First-principles data

At the r2SCAN+D3(BJ) level, SnW3Se8 (No. 187) shows an average DOS within approximately ±0.4 eV of the Fermi level of 0.170 states/eV per atom.